DFT results

formula & symmetry & system & functional & electronic density of states near the Fermi level (within about 0.4 eV) [states/eV per atom] & E(ε) − E(0) [meV/atom] & shearing stress [GPa] \\
\hline
NbTa$_{2}$TiS$_{8}$ & P2/m & under +3.6% shear between [100] and [001] & HSE06+D3(BJ) & 0.348 & 2.268 & 1.119 \\